DFT results

With r2SCAN+rVV10, we obtain for TiTa2NbS8 (P2/m) a density of states within about 0.4 eV of the Fermi level of 0.467 states/eV per atom.
With AM05, we obtain for CuUKS3 (Cmcm) (uniaxially strained by +1.5% along [001], zero transverse strain) a density of states within about 0.4 eV of the Fermi level of 1.025 states/eV per atom, a spin polarisation near the Fermi level of 97.74 % and a largest spin moment on one atom of 1.985 μB.